First-principles data

We ran DFT-PBEsol on a substitutional arsenic impurity at the selenium site in zinc blende ZnSe (q = -1) and found that its As self-force constant (same in all directions) is 12.1 eV/Å².
We ran rev-vdW-DF2 on an ordered monolayer of the phosphonic acid C6H2F5O3P (R-PO(OH)2 → RPO3H* + H*, R = pentafluorophenyl, H* on a surface anion) on clean monoclinic WO3(001) (remark: not checked against measurements; a small difference, which magnifies errors; at one density or more, protons moved, so the layer isn't quite the equation's product) and found that its reaction energy per additional molecule as coverage goes from 1.84 to 3.69 nm⁻² (negative if favourable) is -2.2 eV.
When the reaction SiH4* + F* → SiH3* + HF* on Si/Ti-terminated C54-TiSi2(131) (axes a < b < c) is calculated with rev-vdW-DF2 (remark: a lower path, on which other bonds change too, may exist), the length of the breaking Si-H bond in the transition state is 2.18 Å, the H-F bond length in the transition state (forming bond) is 1.03 Å, the TS imaginary mode frequency with a frozen slab (absolute value) is 188 cm⁻¹, the net Bader charge on the adsorbate in the activated complex is -0.76 e and the zero-point energy contribution to the forward activation barrier is -0.06 eV.
When InP (P63mc) (WZ, (0001)[1-100] shear loading, other σij = 0) is calculated with DFT-PBEsol, the true shear stress at a shear strain of 21% is 4.44 GPa, the true shear stress at a shear strain of 24.5% is 4.76 GPa, the true shear stress at a shear strain of 28% is 4.95 GPa, the true shear stress at a shear strain of 31.5% is 4.92 GPa and the true shear stress at a shear strain of 35% is 4.58 GPa.
We ran rev-vdW-DF2 on the reaction Ir(CH2CHCH2)* + O* → Ir(CH2CHCH)* + OH* on the Ir(100) surface and found that its length of the breaking C-H bond in the transition state is 1.42 Å, its H-O bond length in the transition state (forming bond) is 1.19 Å, its TS imaginary mode frequency with a frozen slab (absolute value) is 1279 cm⁻¹, its net Bader charge on the adsorbate in the activated complex is -0.69 e and its zero-point energy contribution to the forward activation barrier is -0.17 eV.
We ran r2SCAN+rVV10 on Cl-terminated Ge(111) (one Cl per top Ge atom) with 9.6 Cl per nm² additionally adsorbed (surface area of 1.25 nm² per cell) (remark: a rebuilt layer, which a real surface needn't reach; from a provisional projection) and found that its ⟨ICOHP⟩ of intact Ge–Ge back bonds prior to surface modification (lifted surface Ge bearing 1 added Cl) is -5.28 eV and its average ICOHP of the intact back bonds to Ge after modification, for a lifted surface Ge atom bonded to 1 added Cl is -5.13 eV.
We ran DFT-r2SCAN on oxygen vacancy near the GeO2/Ge(001) interface (0.6 Å into the amorphous GeO2 from interface 1, total charge 0, reaction: among the atoms of Ge-Ge + NH3, a step that breaks N-H and forms Ge-H) (remark: one path at one site in one model; an end point may not be fully relaxed; the path dips below its start; not checked against measurements) and found that its reaction energy ΔEr (EFS − EIS) is 0.03 eV.
When the band of the twist of CH2 bonded to C and N (mixed with the rock of CH3 bonded to C; the lower in wavenumber of 2 such; one mode per cell) at the reacting site before the step N-Hf(NH2)(NEtMe)2* + NH3 → N-Hf(NH2)2(NEtMe)* + HNEtMe (earlier: Hf(NEtMe)4 binds at N-H and loses NEtMe as HNEtMe, then NH3 replaces the grafted group's NEtMe with NH2, releasing HNEtMe) on β-Si3N4(0001) (NH2: 6.0 nm⁻², NH: 6.0 nm⁻²) (in-plane cell area of 1.5 nm²) is calculated with DFT-PBEsol (remark: not checked against measurements; rough, from few k-points), the infrared intensity per cell, sum of the two in-plane polarizations is 3.9 km/mol.
When the reaction O-H* + Hf(NMe2)4 → O-Hf(NMe2)3* + HNMe2 (first ligand exchange) on hydroxylated wz-ZnO ((10-10)) with surface densities of 3.0 terminal OH, 3.0 bridging OH and 3.0 H2O per nm² (A = 1.34 nm² per surface cell) is calculated with rev-vdW-DF2//r2SCAN+rVV10 (remark: r2SCAN+rVV10 missed its lab check on barriers; a barrierless path may exist; includes a rearrangement after desorption), the ΔE‡_overall, largest rise from any state to a subsequent one, desorption step included is 0.00 eV.
We ran HSE06 on r2SCAN geometries on an O atom (neighbours Zn at 1.96 Å (which has 4 O), Zn at 2.01 Å (4 O), Zn at 2.04 Å (4 O), In at 2.17 Å (3 O); 2.91 Å from the defect) at an O vacancy (charge 0; the missing O was bonded to 2 In and 2 Zn; nearest metals In at 1.7 Å, Zn at 1.9 Å, Zn at 2.1 Å, In at 2.9 Å and Zn at 3.2 Å) in amorphous In-Zn oxide (In:Zn = 1:5) (remark: such values missed their lab check; a learned potential made the glass; it may ionize in a larger cell) and found that its nuclear quadrupole coupling constant C_Q of ¹⁷O is -0.86 MHz and its EFG asymmetry parameter η is 0.42.
When CH3CH* → CH3C* + H* on Rh(100) is calculated with rev-vdW-DF2 (remark: this method missed its lab check), the activation energy from the adsorbed reactant is 0.03 eV.
We ran rev-vdW-DF2//r2SCAN+rVV10 on O-covered Au(111) at a coverage of 1.1 O atoms/nm², starting from the clean surface (surface area of 0.87 nm² per cell) (remark: r2SCAN+rVV10 missed its lab check on level shifts) and found that its E_vac − EF is 5.63 eV and its ΔWF vs. unmodified surface is 0.19 eV.
When a free-standing wurtzite (P6_3mc) AlN(0001) slab with 6 cation layers (2×2 cell, with 1 × (F⁻ added on the positive face and H⁺ added on the negative face) per 33 Å² cell, faces named by its polarization as cut) is calculated with r2SCAN+rVV10 (remark: not checked against measurements; the film left that phase as it relaxed, and what it became depends on the search), the excess stress per surface in the direction of the 6.20 Å cell edge (positive values tensile) is -1.95 N/m, the excess stress per surface transverse to the 6.20 Å cell edge (positive values tensile) is -2.39 N/m and the excess shear stress abs(σ12) per slab surface (axis 1 along the 6.20 Å lattice vector) is 0.38 N/m.
When gaseous SiH2FI (name: fluoroiodosilane) is calculated with G0W0@ωB97X-D3(BJ)//ωB97X-D3(BJ), the binding energy of occupied level 7, counted from the highest, with levels of like energy grouped is 19.2 eV.
We ran r2SCAN+rVV10 on one Kr atom in amorphous Al3O3N (at one cell's bottleneck, in a ring of 6 Al, 3 N and 3 O atoms, centred 1.59 Å from the nearest atom of the undisturbed glass, closest contact Kr to Al 2.43 Å) (remark: not checked against measurements; a learned potential made the glass; bonds of the glass change; one of the path's saddles is unconfirmed, so the barrier may be too low; a lower path may be missing) and found that its permeation energy barrier ΔE_perm (top of the easiest pathway through the glass, with the free gas as zero) is 6.71 eV, its diffusion activation energy ED (maximum along the most favourable pathway through the glass, measured from the most stable site) is 5.12 eV and its ΔZPE (permeation barrier) is 0.03 eV.
We ran HSE06 on r2SCAN geometries on a Ga atom (neighbours O at 1.79, 1.81, 1.85 and 1.86 Å; nearest metal Ga at 3.16 Å; 2.74 Å from the defect) at an O vacancy holding one H (charge 0; as H on metal; the missing O was bonded to 3 Ga; nearest metals Ga at 1.6 Å, Ga at 2.2 Å, Ga at 2.6 Å, Ga at 2.8 Å and Ga at 3.1 Å) in amorphous In-Ga-O with In:Ga = 1:2 (remark: a learned potential made the glass; this form is never the stable one in HSE06) and found that its s-orbital spin population in the atom's PAW sphere is -0.001 electrons, its atomic p spin population (PAW sphere) is -0.003 electrons and its d spin density integrated over the atom's PAW sphere is 0.000 electrons.
We ran transition-state theory with Eckart tunneling on ωB97M-V//ωB97X-D3(BJ) on the gas-phase proton-transfer reaction Nb(CH3O)5 + HCl → Nb(CH3O)4Cl + CH3OH (remark: this method missed its lab check on rates; overstated, as the saddle lies below the reactants) and found that its common logarithm of the limiting high-pressure reaction probability per collision at 100 °C is -1.2, its common logarithm of the limiting high-pressure reaction probability per collision at 200 °C is -1.9, its common logarithm of the limiting high-pressure reaction probability per collision at 300 °C is -2.4 and its common logarithm of the limiting high-pressure reaction probability per collision at 400 °C is -2.7.
When N on O's site next to N on O's site in monoclinic ZrO2 (P21/c) (charge +1, spin 1/2, on the O site with 3 Zr at a mean 2.09 Å and the O site with 3 Zr at a mean 2.09 Å, about C1 symmetry, nucleus: Zr with 6 O at 2.06 to 2.29 Å and 1 N at 2.21 Å, 2.21 Å from the atom with the most spin) is calculated with DD-PBE0 on HSE06 geometries (remark: the isotropic part is numerically unsure by about 3 MHz; the isotropic part lacks core polarization), the isotropic ⁹¹Zr HFCC is 4.42 MHz.
When the etch step (*O)2SiF2 + HF(g) + H2O(g) → (*O)SiF3 + *OH + H2O(g) (HF breaking the Si-O back bond, with H2O as the proton's relay; once the site has reacted with 2 HF) on bare α-quartz SiO2(0001) closed by siloxane bridges (simulation cell of 1.44 nm²) is calculated with transition-state theory on HSE06-D3(BJ)//r2SCAN+rVV10 with a CCSD(T) cluster correction (remark: r2SCAN+rVV10 missed its lab check on barriers), the common logarithm of the rate coefficient in s⁻¹ for crossing the barrier from the adsorbed state at 25 °C is 2.3, the common logarithm of the rate coefficient in s⁻¹ for crossing the barrier from the adsorbed state at 250 °C is 5.6 and the common logarithm of the rate coefficient in s⁻¹ for crossing the barrier from the adsorbed state at 600 °C is 7.2.
We ran DFT-r2SCAN on a Zn atom (bonded to 4 O; 3.46 Å from the defect) at an O vacancy (charge 0; the missing O was bonded to 2 In and 1 Ga; nearest metals In at 1.6 Å, Ga at 1.7 Å, In at 2.2 Å, In at 3.1 Å and Zn at 3.5 Å) in amorphous In-Ga-Zn-O (In:Ga:Zn = 3:1:1) (remark: not checked against measurements; a learned potential made the glass; with the core hole its sign may differ) and found that its Zn 1s binding energy shift in the initial-state approximation, relative to the Zn mean in the pristine film is -0.21 eV and its initial-state chemical shift of the Zn 1s XPS binding energy from the same atom's defect-free value is -0.15 eV.
When vacancy-mediated migration of yttrium in Al3Sc (Pm-3m) (begun from Y on an Al site and an Al vacancy, lowest pair configuration with Y relocated to an Sc site) is calculated with optB86b-vdW on r2SCAN geometries (remark: not checked against measurements; activation energies built on it missed their lab check), the migration energy for three-dimensional diffusion is 1.54 eV and the energy of the highest solute–vacancy exchange transition state above the lowest-energy solute–vacancy pair is 1.54 eV.
We ran HSE06 on r2SCAN geometries on an O atom (bonded to 2 In and 2 Zn; 3.68 Å from the defect) at interstitial H (charge +1; as a hydroxyl; nearest metals Zn at 2.3 Å, In at 2.5 Å, In at 2.6 Å, In at 2.8 Å and In at 2.9 Å) in amorphous In-Zn-O with In:Zn = 1:2 (remark: such values missed their lab check; a learned potential made the glass) and found that its nuclear quadrupole coupling constant C_Q of ¹⁷O is 3.19 MHz.
We ran PBEsol on HSE06 geometries on La on Zr's site next to Ta on Hf's site in HfZrO4 (Pc) (polar orthorhombic phase, Hf and Zr in alternate (001) planes, charge -1, spin 1/2, about C1 symmetry, nucleus: Zr with 7 O at 2.04 to 2.26 Å, 3.45 Å from the atom with the most spin) (remark: not checked against measurements) and found that its e²qQ/h (⁹¹Zr) is -14.8 MHz.
When the fragmentation of Si(CH3)3(OC(CH3)(CHC(CH3)(O))) adsorbed on Ni(111) into the surface species Si(CH3)3 and 2,4-pentanedionate (acac: acetylacetonate) is calculated with optB88-vdW//rev-vdW-DF2 (remark: the same calculation in rev-vdW-DF2 missed its lab check), the activation energy from the adsorbed reactant is 1.17 eV and the ETS − E(gas-phase reactant) is -0.83 eV.